Computed values

| formula | space group | functional | result |
|---|---|---|---|
| YRhPdZn | F-43m | DFT-LDA | density of states within about 0.2 eV of the Fermi level 0.523 states/eV per atom; mean Fermi velocity 4.340 10⁵ m/s |
| BeZn$_2$SSe$_2$ | Imm2 | MACE-MPA-0 (machine-learned potential) | volume 20.4 Å³/atom |